Calculated properties

AlNb3C2 (space group #194), (0001) biaxial strain, ε = +1% by optB88-vdW => mean density of states in a window of roughly ±0.4 eV centred on EF 0.326 states/eV per atom
thiospinel Co2ZnS4 by DFT (LDA) => theoretical Eg 0.50 eV